Computed values

When AlSc2Zr (P4/mmm) is calculated with PET-MAD-S 1.6 (machine-learned potential), the volume is 22 Å³ per atom. When ordered YTiSn0.75Ge0.25 (I4mm) is calculated with HSE06 (remark: doubtful), the volume is 23 Å³ per atom.